Mn on Si's site at the perfect 60° dislocation in Si [Fd-3m] (Burgers vector 1/2⟨110⟩, line along ⟨110⟩, glide plane (111), core structure: glide set, with a 5/7 ring and its core atoms paired along the line, one defect per 15.4 Å of line) was studied in HSE06 on r2SCAN geometries (remark: the same calculation in r2SCAN missed its lab check), where its dislocation binding energy of the defect with charge 0, positive if attractive equals 1.49 eV, its dislocation binding energy of the defect with charge +1, positive if attractive equals 1.62 eV and its dislocation binding energy of the defect with charge -1, positive if attractive equals 1.42 eV.
Lithium on the indium site in zinc-blende InP (charge -2, Td symmetry, local vibrational mode: the highest of 3, 3-fold degenerate) was studied in r2SCAN, where its fractional contribution of the defect's lithium atom to the kinetic energy of the mode equals 0.78, its kinetic energy fraction of the mode localised on the largest contributor of the 3 P neighbours at 2.45 Å from the defect Li equals 0.05, its squared amplitude of the normalized mass-weighted eigenvector on a P atom 2.45 Å from the defect Li, 2nd largest of 3 such values equals 0.05, its 3rd highest kinetic energy distribution (KED) fraction among the 3 phosphorus atoms 2.45 Å from the defect's lithium equals 0.05 and its kinetic energy fraction of the mode localized on a P neighbor at 2.46 Å from the defect Li equals 0.05.
an isolated pair of neutral La and Re atoms (lowest electronic state found, head-on collision, by centre-of-mass energy) was studied in scalar-relativistic MP2 (remark: not checked against measurements; lacks spin-orbit coupling, which matters here; less sure, as one determinant describes the pair poorly), where its minimum internuclear distance at a collision energy of 300 eV equals 1.008 Å.
Within ωB97M-V on a saddle from the learned potential OrbMol-v2, the gas-phase oxidative addition Ru(Me-amd)2(CO) + CH4 → RuH(Me-amd)2(CH3)(CO) (Me-amd: N,N'-dimethylacetamidinate) (remark: not checked against measurements; DFT didn't confirm this saddle) is found to have a saddle-point electronic energy relative to the reactant asymptote on the singlet PES (step 1 of 2) of 17.8 kJ mol⁻¹.
Within r2SCAN, Cd on Zr's site in monoclinic ZrO2 [P21/c] (net spin 1 μB at charge +1 and 0 μB at charge 0) (remark: the same atoms are lower as another defect) is found to have an offset ΔQ of the potential energy curve minima for charge states +1 and 0 of 2.05 amu^½ Å and a largest atom displacement on changing charge state, +1/0 of 0.23 Å.
Within optB88-vdW on rev-vdW-DF2 geometries, an ordered monolayer of the thiol C10H5F17S (R-SH → RS* + ½ H2, R = 1H,1H,2H,2H-perfluorodecyl) on clean Ir(111) (areal density 3.14 nm⁻², 2-molecule supercell) (remark: this kind of calculation missed its lab check; such changes were mostly too negative; noisy by about 0.05 eV) is found to have a work function change upon coating of -0.44 eV.
Within r2SCAN molecular dynamics, one impact of a neutral 25 eV Ar atom on reconstructed bare β-Si3N4(0001) (perpendicular impact, aimed 0.67 Å laterally from a N atom lying 0.5 Å beneath the top and 1.64 Å from a Si atom 0.9 Å beneath the top, 0 K slab) (remark: one trajectory, not a mean) is found to have a largest depth attained by Ar along the inward normal from the uppermost host atom (negative above it) of 1.06 Å, a distance of closest approach between the projectile and any N atom of 1.72 Å, a distance of closest approach between the projectile and any Si atom of 2.10 Å, a largest kinetic energy acquired by a recoiling Si atom of the target of 2.16 eV and a largest kinetic energy acquired by a recoiling N atom of the target of 5.03 eV.
Within HSE06 on r2SCAN geometries, an In atom (with a share of the trapped electrons; neighbours O at 2.16, 2.16, 2.22 and 2.35 Å; nearest metal Ga at 2.66 Å; 5.17 Å from the defect) at interstitial H (charge -1; as a hydroxyl; nearest metals Ga at 2.5 Å, In at 2.7 Å, Ga at 2.7 Å, Ga at 2.9 Å and Ga at 2.9 Å) in amorphous InGaO_x (In/Ga = 1/5) (remark: such values missed their lab check, which had only other elements; a learned potential made the glass; metals trap two of the electrons, and in HSE06 such forms are almost never as stable as charge +1; the sign means little, as η is near 1) is found to have a C_Q (e²qQ/h) of ¹¹⁵In of 334 MHz and a quadrupolar asymmetry parameter ηQ of 0.91.